WVTi$_3$Si$_3$ (space group P6$_3$22) was studied in optB88-vdW, where its energy relative to the composition-weighted average of Ti$_3$V$_2$Si$_3$ and Ti$_3$W$_2$Si$_3$ in their P63/mcm forms equals -13.77 meV/atom.